Simulation summary

Task: estimate the r2SCAN result for the Al-terminated θ-CuAl2(110) / CsCl-type RhAl(110) junction (stack order bottom → top, 5:8 coincidence-lattice match, strained by at most 0.4%, twist angle 22° between consecutive crystals' close-packed rows) (remark: this method missed its lab check; an idealized interface).
Answer: Wad (RhAl on CuAl₂) 2.35 J/m²

Task: estimate the CCSD(T)//ωB97X-D3(BJ) result for the gas-phase silylation AlH(CH3)2 + SiH2Cl2 → Al(SiHCl2)(CH3)2 + H2 (remark: not checked against measurements).
Answer: enthalpy of activation at 298 K (singlet pathway, from separated reactants) 109.1 kJ/mol

Q: What does r2SCAN + T-matrix and Boltzmann transport give for Y on Zn's site in wurtzite ZnO (P63mc) (charge +1, no free-carrier scattering, 1e20 defects/cm³) (remark: this method missed its lab check on dopants that give free carriers; the defect's scattering is probably a little low; the longest shear waves are probably too slow)?
A: The average phonon-defect relaxation rate 1/τ at 0.5 THz, force-constant change only is 0.66 ns⁻¹ and the average phonon-defect relaxation rate 1/τ at 1 THz, force-constant change only is 9.9 ns⁻¹.

Task: estimate the r2SCAN result for H trapped at a vacancy of Ta in Ta₂AlC (#194) (H with 1 Al and 2 Ta neighbors) (remark: not checked against measurements).
Answer: binding energy Eb between the vacancy and the H interstitial (zero-point vibrations omitted, positive if binding is favourable) 0.43 eV and interstitial H–vacancy binding energy including zero-point energy (positive = attractive) 0.36 eV

Q: What does binary-encounter-Bethe (BEB) theory on Hartree-Fock orbitals with an ωB97M-V threshold give for gaseous SnCl(OH)3 (name: chlorotrihydroxotin) (remark: not checked against measurements)?
A: The σ_ion (total, electron impact, 12 eV) is 0.0255 Å², the σ_ion (total, electron impact, 15 eV) is 0.787 Å², the σ_ion (total, electron impact, 20 eV) is 3.04 Å², the σ_ion (total, electron impact, 30 eV) is 6.65 Å², the σ_ion (total, electron impact, 50 eV) is 9.93 Å² and the σ_ion (total, electron impact, 70 eV) is 10.9 Å².

Task: estimate the ωB97X-D3(BJ) result for gaseous CHFCl (name: chlorofluoromethyl radical).
Answer: carbon–hydrogen distance 1.085 angstrom, carbon–fluorine distance 1.332 angstrom, carbon–chlorine distance 1.701 angstrom, bond angle ∠(Cl–C–F) 115 degrees, bond angle ∠(Cl–C–H) 117 degrees and bond angle ∠(F–C–H) 114 degrees

Task: estimate the r2SCAN result for HfO₂ (#14) (baddeleyite phase, a < b < c, β = 100°, uniaxial compression along [100], all other stress components relaxed).
Answer: ΔV/V0 at a compressive strain of 12% -6.5 % and ΔV/V0 at a compressive strain of 14% -7.3 %

Q: What does r2SCAN give for H_i at the C54-TiSi₂(001)/TiN(111) CSL interface (Ti-terminated TiN) (1 solute per 1.38 nm², 7:19 surface-cell coincidence, twist 4.2°, TiN strain -3.1% and -3.6%, axes set so that a < b < c) (remark: not checked against measurements; an idealized interface, with no sites tried inside the TiN; may not be fully relaxed; the host has moments that may be an artifact; the interface was relaxed in a higher electronic state; the conductor would break within itself first)?
A: The E_seg^FS, interstitial solute from bulk TiSi₂ to the TiN fracture surface (negative = bound) is -1.85 eV.